Computed values

Within rev-vdW-DF2, MoOBr3(ads) → MoBr3(ads) + O(ads) on Si-terminated tetragonal MoSi2(112) (remark: the saddle has no imaginary mode on a rigid slab; the saddle is mainly another motion than the bond's breaking; further bonds break past the saddle) is found to have a Mo-O distance in the transition state (breaking bond) of 2.96 Å, a net Bader charge on the adsorbate in the transition state of -2.63 e and a zero-point correction to the forward barrier of 0.00 eV.
Within rev-vdW-DF2, MoO(NH3)(OH)* → MoO(NH3)* + OH* on the Mo/N-terminated β-Mo2N(001) surface is found to have a Mo-O distance in the transition state (breaking bond) of 2.89 Å, a magnitude of the transition state's imaginary frequency (rigid slab) of 142 cm-1, a net Bader charge on the adsorbate in the transition state of -0.70 e and a zero-point correction to the forward barrier of -0.02 eV.
Within rev-vdW-DF2, the reaction MoO(acac)2(OH)* → MoO(acac)2* + OH* on Mo(110) (acac: acetylacetonate) is found to have a Mo-O distance in the transition state (breaking bond) of 2.97 Å, a magnitude of the transition state's imaginary frequency (rigid slab) of 174 cm-1, a net Bader charge on the adsorbate in the transition state of -3.12 e and a zero-point correction to the forward barrier of 0.01 eV.
Within rev-vdW-DF2, cleavage of oxygen from surface-bound MoO2, with MoO and O both staying adsorbed, on Mo3Si(110) terminated by silicon is found to have a Mo-O distance in the transition state (breaking bond) of 2.89 Å, a magnitude of the transition state's imaginary frequency (rigid slab) of 52 cm-1, a net Bader charge on the adsorbate in the transition state of -1.98 e and a zero-point correction to the forward barrier of -0.02 eV.
the Mo(OH)* → Mo* + OH* step on silicon-terminated Mo5Si3(110) was studied in rev-vdW-DF2 (remark: an earlier saddle may be higher), where its Mo-O distance in the transition state (breaking bond) equals 2.74 Å, its magnitude of the transition state's imaginary frequency (rigid slab) equals 488 cm-1, its net Bader charge on the adsorbate in the transition state equals -0.54 e and its zero-point correction to the forward barrier equals -0.01 eV.